Computed values

ωB97M-V/SMD//B3LYP-D4 with 12 explicit outer waters plus a DLPNO-CCSD(T) correction found without them predicts that [WO₄]²⁻(aq) + C₂H₄O₃(aq) ⇌ [WO₂(C₂H₂O₃)(OH)₂]²⁻(aq) (ligand, in any protonation state: glycolate) (remark: not checked against measurements, and ωB97M-V/SMD's mean absolute error on binding constants is 2.5 log units) has a log10 of the equilibrium constant at 25 °C of 3.7.
HSE06 on r2SCAN geometries predicts that a Zn atom (bonded to 4 O; 2.81 Å from the defect) at interstitial H (charge -1; as H on metal; nearest metals Zn at 1.6 Å, Zn at 1.7 Å, In at 2.8 Å, Zn at 2.8 Å and Zn at 3.3 Å) in amorphous In-Zn oxide (In:Zn = 1:2) (remark: such values missed their lab check; a learned potential made the glass; usually not the lowest form at this charge) has a quadrupole coupling C_Q of ⁶⁷Zn of -20.8 MHz.
PBEsol (partly with r2SCAN force constants) + T-matrix and Boltzmann transport predicts that an Ir-for-Si substitution in β-Si₃N₄ (N_defect = 1e20 cm^-3, charge state +1, free-carrier scattering omitted) (remark: the same calculation in r2SCAN missed its lab check on dopants that give free carriers; the defect's scattering is probably a little low; this method makes the pure crystal's conductivity far too high) has a lattice thermal conductivity at 300 K (perpendicular to c) of 34.8 W/(m K) and a lattice thermal conductivity at 300 K (along c) of 66.0 W/(m K).
r2SCAN+rVV10 gives one Kr atom in GeSe₂ in the amorphous state (guest stationary in the most stable position of one cell, its centre 3.57 Å from the nearest atom of the empty glass, nearest guest–host pair Kr–Se at 3.72 Å) (remark: a learned potential made the glass) a harmonic wavenumber of the guest with the glass held still (highest mode) of 60 cm-1, a harmonic wavenumber of the guest with the glass held still (2nd highest mode) of 40 cm-1 and a harmonic wavenumber of the guest with the glass held still (3rd highest mode) of 20 cm-1.
HSE gives substitutional N on the O site near the interface of Al₂O₃ on Al₀.₂₅Ga₀.₇₅N(0001) (1.0 Å into amorphous Al₂O₃ from interface 1, Ga face (0001) of Al₀.₂₅Ga₀.₇₅N against Al₂O₃, site bonded to 2 Al + 1 Ga) (remark: one site in one model; a metastable level; not converged with the cell's size; this method missed its lab check) a transition level above valence band of Al0.25Ga0.75N (+1/0) of 0.90 eV, a transition level below conduction band of Al0.25Ga0.75N (+1/0) of 2.81 eV, a transition level above valence band of amorphous Al2O3 (+1/0) of 1.21 eV and a transition level below conduction band of amorphous Al2O3 (+1/0) of 4.23 eV.
HSE predicts that Ga on Al's site near the interface of amorphous Al2O3 on amorphous InGa3Zn2O8 (0.2 Å into the amorphous InGa3Zn2O8 from interface 1, at a site bonded to 5 O) (remark: one site in one model) has a net spin moment (charge state 0) of 0.00 μB, a length of the Ga atom's shortest bond, to O (charge state 0) of 1.812 Å and an intrinsic atomic orbital (IAO) charge of the Ga atom (charge state 0) of 1.12 e.
PBEsol on r2SCAN+rVV10 geometries gives rutile TiO₂ with 3 B substituting for Ti and 1 B interstitial per 12 formula units (lowest in energy of the arrangements tried, relaxed to σ_ij = 0, P1 space group, indexed on the ideal rutile cell with a ≤ b) (remark: this method missed its lab check; the rutile cell is partly reconstructed; the rutile cell can't hold a distortion that may lower it) an optical permittivity along a of 5.86, an optical permittivity along b of 5.55 and an optical permittivity along c of 6.43.
r2SCAN on r2SCAN+rVV10 geometries predicts that a surface Hf atom (bonded to 6 O, and to C of the adsorbate; 0.8 Å below the adsorbate-free surface's top heavy atom) beside reacted AlEt3 (split into C4H10Al (on Hf and O) and C2H5 (on Hf)) on clean m-HfO₂(001) (surface coverage 0.95 nm⁻²) (remark: the surface is metastable, as it has a lower form; other products may be lower) has a Bader charge of Hf (ground state) of 2.59 e and a Bader charge of Hf (with the core hole, counting its charge) of 2.66 e.